First-principles data

[r²SCAN] Ba3O8PbV2 in Amm2, #38 (remark: doubtful: the cells may differ in a second way, such as a distortion that only some of them made, so their differences needn't come from the stated change): Ba2VO4–Pb2VO4 mixing energy (I4/mmm endmembers as reference) = -11.18 meV per atom
[r²SCAN] BaO4PbV in Cmcm, #63 (remark: doubtful: the cell and its end members may not have kept one structure): Ba2VO4–Pb2VO4 mixing energy (I4/mmm endmembers as reference) = 3.923 meV per atom